{"compound": "Ir3Y5", "space_group": "#193", "system": "r2SCAN structure", "method": "r²SCAN with spin–orbit coupling + Boltzmann transport with a constant mean free path", "remark": "the same calculation in r2SCAN missed its lab check; the structure isn't fully relaxed; the mean Hall coefficient's sign depends on the scattering that is assumed", "295 K Hall concentration (unsigned, from the mean Hall coefficient) [×10²² cm⁻³]": 1.21, "295 K Hall mobility per nm of MFP [cm²/(V s)]": 1.29}